First-principles data

| crystal | symmetry | system | method | DOS within ~0.4 eV of E_F [states/eV per atom] |
|---|---|---|---|---|
| Y8C3NSe4 | No. 166 | Cl_Se (site 1 of 2), 1 in 8 | PBEsol | 0.210 |
| Sc2BiO | No. 129 | neutral v_O, 32-atom cell | r²SCAN+D3(BJ)-ATM | 0.467 |